Computed values

Calculations on nitrogen at the oxygen position paired with zinc at the gallium position in β-gallia (charge +2, spin 1, on the Ga site with 4 O at a mean 1.84 Å and the O site with 3 Ga at a mean 1.91 Å, about C1 symmetry, nucleus: Zn with 3 O at 1.85 to 1.91 Å and 1 N at 2.20 Å, part of the defect, 2.2 Å from the atom with the most spin) with PBEsol on HSE06 geometries (remark: the ground state is unsure; the isotropic part lacks core polarization) yield a ⁶⁷Zn isotropic hyperfine interaction A$_{iso}$ of -3.15 MHz and an axial hyperfine parameter b(⁶⁷Zn) (where A∥ = a + 2b) of 3.26 MHz.

With HSE06 hybrid DFT, we obtain for rhodium at the zinc position in wurtzite zinc(II) oxide (space group P6$_3$mc) (charge +1, spin 1, about C3v symmetry, nucleus: Zn with 4 O at 1.94 to 2.01 Å, 2.99 Å from the atom with the most spin, mean of 3 alike) (remark: the isotropic part lacks core polarization) a ⁶⁷Zn isotropic hyperfine interaction A$_{iso}$ of -1.80 MHz and an axial hyperfine parameter b(⁶⁷Zn) (where A∥ = a + 2b) of 0.12 MHz.

Calculations on Hf on In's site next to Zn on Ga's site in InGaZnO4 (space group P2/m) (Ga and Zn ordered in rows, charge +1, spin 1/2, on the In site with 6 O at a mean 2.19 Å, about Cs symmetry, nucleus: Zn with 4 O at 1.96 to 1.99 Å, part of the defect, 2.64 Å from the atom with the most spin) with DD-PBE0 on HSE06 geometries (remark: the isotropic part lacks core polarization) yield a ⁶⁷Zn isotropic hyperfine interaction A$_{iso}$ of -12.0 MHz and an axial hyperfine parameter b(⁶⁷Zn) (where A∥ = a + 2b) of 1.15 MHz.

Calculations on zinc at the indium position paired with zirconium at the indium position in bixbyite indium sesquioxide (charge +1, spin 1/2, on the In site with 6 O at a mean 2.19 Å and the In site with 6 O at a mean 2.19 Å, about C1 symmetry, nucleus: Zn with 5 O at 2.05 to 2.18 Å, part of the defect, 2.67 Å from the atom with the most spin) with r2SCAN on HSE06 geometries (remark: the isotropic part lacks core polarization) yield a ⁶⁷Zn isotropic hyperfine interaction A$_{iso}$ of -16.7 MHz and an axial hyperfine parameter b(⁶⁷Zn) (where A∥ = a + 2b) of 1.71 MHz.